Crystal & Symmetry & Method & Remark & Mixing energy relative to NbMnRuGa and NbMnRuAl in the F-43m structure [meV atom⁻¹] \\
\hline
Nb2Mn2Ru2AlGa & P-4m2 & r2SCAN & doubtful: it includes the strain energy of another functional's geometry & -2.062 \\